## amorphous SiO2 with 4.1 OH per nm², reaction O-H* + MoO2Cl2 → O-MoO2Cl* + HCl at a full inhibitor layer of acetic acid (bound by AcOH + OH* → C2H3O2* + H2O; 3.4 per nm²), 1.45 nm² cell
ωB97M-V//r2SCAN+rVV10 results
remark: not checked against measurements; one patch of a glass that a learned potential made; the slab has a lower form
ΔE‡ relative to the separated reactants: 0.60 eV
activation barrier relative to the adsorbed state: 1.41 eV
final-state energy with products adsorbed, relative to reactants at infinite separation: -0.09 eV
overall reaction energy, separated reactants to separated products: 0.26 eV